{"compound": "PtPd", "space_group": "P-6m2", "system": "(11-20) surface, 9.5 Å film", "method": "HLE17", "remark": "doubtful", "average DOS within approximately ±0.2 eV of the Fermi level [states/eV per atom]": 1.954}
{"compound": "(100) AlMgPt2 surface", "space_group": "I4/mmm", "system": "thickness t = 10.2 Å", "method": "DFT-LDA", "average DOS within approximately ±0.2 eV of the Fermi level [states/eV per atom]": 0.423}
{"compound": "(001) BaPdSr2 surface", "space_group": "Cmcm", "system": "thickness t = 15.5 Å", "method": "r2SCAN meta-GGA", "average DOS within approximately ±0.2 eV of the Fermi level [states/eV per atom]": 0.703}
{"compound": "BIr6Sc2", "space_group": "Fm-3m", "method": "OFR2", "average DOS within approximately ±0.2 eV of the Fermi level [states/eV per atom]": 0.446}
{"compound": "(0001) BiGa3 surface", "space_group": "P6_3/mmc", "system": "thickness t = 9.2 Å", "method": "DFT (PBEsol)", "remark": "doubtful", "average DOS within approximately ±0.2 eV of the Fermi level [states/eV per atom]": 0.389}
{"compound": "(110) AuS4V2 surface", "space_group": "Imm2", "system": "thickness t = 15.3 Å", "method": "HSE12s", "average DOS within approximately ±0.2 eV of the Fermi level [states/eV per atom]": 0.202}
{"compound": "HfPd4Al3", "space_group": "R-3m", "method": "r2SCAN meta-GGA", "average DOS within approximately ±0.2 eV of the Fermi level [states/eV per atom]": 0.442}
{"compound": "(100) Ga2MgPtSr surface", "space_group": "Imm2", "system": "thickness t = 6.5 Å", "method": "r2SCAN+SOC", "average DOS within approximately ±0.2 eV of the Fermi level [states/eV per atom]": 0.557}